{"formula": "oxygen-vacancy–nitrogen complex near the interface of an amorphous HfO2 film on amorphous InGaZn4O7", "case": "in the amorphous HfO2, 0.2 Å away from interface 1", "xc": "HSE06", "remark": "one site in one model; includes a wider rearrangement of the stack; this method missed its lab check", "transition level above valence band of amorphous InGaZn4O7 (+3/+2) [eV]": 1.02}
{"formula": "oxygen-vacancy–nitrogen complex near the interface of an amorphous Al2O3 film on amorphous InGaZn4O7", "case": "in the amorphous InGaZn4O7, 2.2 Å away from interface 1", "xc": "TASK", "remark": "one site in one model; the same calculation in HSE06 missed its lab check", "transition level above valence band of amorphous InGaZn4O7 (0/-1) [eV]": 1.10}